Calculated properties

compound  symmetry  system  method  result
Cu$_{6}$MoNb  P4/mmm  -  HSE06  density of states within about 0.2 eV of the Fermi level 0.327 states/eV per atom; shear modulus (Hill average) 53.97 GPa; Young's modulus (Hill average) 146.7 GPa; elastic constant C11 288.9 GPa; elastic constant C12 67.76 GPa; elastic constant C13 161.7 GPa
WTa$_{3}$  P2/m  -  M06-SX  density of states within about 0.2 eV of the Fermi level 0.651 states/eV per atom; mean Fermi velocity 6.778 10⁵ m/s
Ga$_{2}$Sc$_{6}$N  Fm$\bar{3}$m  -0.5% biaxial strain in the (001) plane  LDA  density of states within about 0.2 eV of the Fermi level 0.839 states/eV per atom
CuCoRhTa  F$\bar{4}$3m  -  WC  density of states within about 0.2 eV of the Fermi level 0.301 states/eV per atom; mean Fermi velocity 4.114 10⁵ m/s